| formula | case | functional | remark | longitudinal bulk acoustic wave velocity along the c axis, open circuit [km/s] |
|---|---|---|---|---|
| w-Al0.83Sc0.17N:Y with Y at 4.17% of cation sites | stress-free, Al38Sc8Y2N48 SQS supercell, one configuration | PBEsol | - | 9.17 |
| w-Al0.67Sc0.33N:Y with Y at 8.33% of cation sites | film orientation (0001), +2% biaxial strain, Al28Sc16Y4N48 simulation cell, one quasi-random structure | r2SCAN | not checked against measurements | 8.07 |
| wurtzite AlN with Y on 16.7% of the cation sites, with the dopants confined to every second basal plane | stress-free, Al40Y8N48 cell | PBEsol | - | 9.09 |
| wurtzite AlN with B on 16.7% of the cation sites | (0001) film at -2% biaxial strain, one quasi-random Al40B8N48 cell | PBEsol | not checked against measurements; linear only in small strains | 11.03 |
| wurtzite-type AlN with zinc substituted on 8.33% and silicon on 8.33% of the cation sites | film orientation (0001), +2% biaxial strain, Al40Zn4Si4N48 simulation cell, one quasi-random structure | r2SCAN | not checked against measurements | 10.22 |
| wurtzite-type AlN with calcium substituted on 16.7% and zirconium on 16.7% of the cation sites | film orientation (0001), +3% biaxial strain, Al32Ca8Zr8N48 simulation cell, one quasi-random structure | LDA | not checked against measurements | 7.69 |
| wurtzite-type AlN with calcium substituted on 8.33% and titanium on 8.33% of the cation sites | film orientation (0001), -1% biaxial strain, Al40Ca4Ti4N48 simulation cell, one quasi-random structure | r2SCAN | not checked against measurements | 10.12 |
| wurtzite-type AlN with zinc substituted on 8.33% and zirconium on 8.33% of the cation sites | stress-free, Al40Zn4Zr4N48 SQS supercell, one configuration | HSE06 | - | 9.59 |
| wurtzite GaN with Hf on 6.25% of the cation sites and compensating vacancies on 2.08% of the cation sites | stress-free, one quasi-random Ga44Hf3N48 cell | r2SCAN | not checked against measurements | 7.47 |
| wurtzite-type ZnO | (0001)-oriented film, -1% biaxial strain | r2SCAN | not checked against measurements | 6.68 |
| wurtzite ZnO with Li on 8.33% of the cation sites and B on 8.33% of the cation sites | stress-free, one quasi-random Zn40Li4B4O48 cell | HSE06 | not checked against measurements | 6.30 |
| wurtzite-type AlN with zinc substituted on 16.7% and germanium on 16.7% of the cation sites | stress-free, Al32Zn8Ge8N48 SQS supercell, one configuration | r2SCAN | - | 9.61 |
| wurtzite-type GaN with magnesium substituted on 8.33% and germanium on 8.33% of the cation sites | stress-free, Ga40Mg4Ge4N48 SQS supercell, one configuration | PBEsol | not checked against measurements | 7.86 |
| wurtzite-type Al0.75Sc0.25N containing Hf at 6.25% of cation sites and charge-balancing cation vacancies at 2.08% of cation sites | stress-free, Al32Sc12Hf3N48 SQS supercell, one configuration | LDA | - | 8.09 |
| wurtzite AlN with Ga on 12.5% of the cation sites and La on 12.5% of the cation sites | stress-free, one quasi-random Al36Ga6La6N48 cell | r2SCAN | - | 8.70 |
| wurtzite GaN with La on 16.7% of the cation sites | stress-free, one quasi-random Ga40La8N48 cell | HSE06 | not checked against measurements | 6.89 |